Calculated properties

Formula, Space group, Functional, Result
Ti-Fe-Ir compound Ti5Fe4Ir, P4/mmm, r2SCAN, interband ε2 (3 eV) 20; interband ε2 (5 eV) 10
ErSi, Pnma, r2SCAN, interband ε2 (0.5 eV) 13; interband ε2 (0.75 eV) 21; interband ε2 (1 eV) 24; interband ε2 (1.25 eV) 16; interband ε2 (1.5 eV) 14; interband ε2 (2 eV) 13
Y9Mg5Ni4, P4/mmm, r2SCAN, interband ε2 (0.5 eV) 98; interband ε2 (0.75 eV) 45; interband ε2 (1 eV) 30; interband ε2 (1.25 eV) 26; interband ε2 (1.5 eV) 19; interband ε2 (2 eV) 14
Ir-Au-In compound Ir3Au2In8, Cmmm, r2SCAN, interband ε2 (3 eV) 13; interband ε2 (5 eV) 7.7